compound; system; functional; remark; net per-cycle Ir growth at 200 °C [atoms/nm²]; net per-cycle Ir growth at 300 °C [atoms/nm²]
thermal atomic layer deposition of iridium on the Ir(100) surface from Ir(EtCp)(cod) followed by O3 and then H2; doses: 10 Pa for 2 s then 100 Pa for 10 s then 100 Pa for 10 s, with 5 s purges, cod: 1,5-cyclooctadiene; a mean-field microkinetic model on rev-vdW-DF2 (worse than guessing on published processes); "this model missed its lab check; the model has no sink for the precursor's carbon, so any that stays limits growth; self-limited growth"; 0.16; 1.4